First-principles data

## Li4O4Ti in Cmcm, No. 63, +1% uniaxial deformation along [001]
DFT (PBE) results
energy difference ΔE with respect to the unstrained lattice: 0.360 meV atom⁻¹
σ_uniaxial (tensile > 0): 1.200 GPa

## BaO6SnSrTi in F-43m, No. 216, ε_biax = -3% in the (001) plane
DFT-LDA results
energy difference ΔE with respect to the unstrained lattice: 29.40 meV atom⁻¹
average in-plane normal stress (+ tensile, − compressive): -13.34 GPa

## ringwoodite (Mg2O4Si), ε = -2.4% along [110], all other strain components zero
MACE-MPA-0+D3(BJ) (machine-learned potential) results
energy difference ΔE with respect to the unstrained lattice: 6.049 meV atom⁻¹
σ_uniaxial (tensile > 0): -8.741 GPa

## CdHgSeTe in Pmm2, No. 25, ε_biax = -3% in the (001) plane
r2SCAN+rVV10 results
energy difference ΔE with respect to the unstrained lattice: 7.290 meV atom⁻¹
average in-plane normal stress (+ tensile, − compressive): -1.236 GPa

## alpha-N2SZr2, ε_biax = -2.4% in the (11-20) plane
PET-OMat-S+D3(BJ) (machine-learned potential) results
energy difference ΔE with respect to the unstrained lattice: 14.29 meV atom⁻¹
average in-plane normal stress (+ tensile, − compressive): -6.757 GPa

## Cs2Pb2Br3I3 in Cmmm, +1.5% biaxial strain in the (010) plane
SevenNet-0 (machine-learned potential) results
energy difference ΔE with respect to the unstrained lattice: 2.788 meV atom⁻¹
average in-plane normal stress (+ tensile, − compressive): 0.605 GPa

## ordered Si0.5Ge0.125Sn0.375 in P2, No. 3, +2% uniaxial deformation along [010]
PET-MAD-S 1.6 (machine-learned potential) results
energy difference ΔE with respect to the unstrained lattice: 2.190 meV atom⁻¹
σ_uniaxial (tensile > 0): 1.386 GPa

## CoAl7 in P2/m, -1.5% biaxial strain in the (001) plane
PET-OMAD-S (machine-learned potential) results
energy difference ΔE with respect to the unstrained lattice: 3.647 meV atom⁻¹
average in-plane normal stress (+ tensile, − compressive): -2.745 GPa